DFT results

According to PET-OMat-S (machine-learned potential), Pd3AuCu4 (Pmm2) has an E_form of -0.11 eV atom⁻¹.